Simulation summary

a-InGaZnO4 cooled at a rate of 270 × 10¹² K/s, Ga atom (neighbours O at 1.81, 1.84 and 1.94 Å; H at 1.54 Å; nearest metal In at 2.94 Å; 1.54 Å from the defect) at an O vacancy holding one H (charge -1; as H on metal; the missing O was bonded to 2 In and 1 Ga; nearest metals In at 1.8 Å, Ga at 2.1 Å, In at 2.4 Å, In at 3.5 Å and Ga at 3.5 Å) by HSE06 on r2SCAN geometries (remark: such values missed their lab check; a learned potential made the glass; it may ionize in a larger cell; metals trap two of the electrons, and in HSE06 such forms are almost never as stable as charge +1) → ⁷¹Ga NMR quadrupolar coupling parameter C_Q 34.6 MHz, η_Q 0.82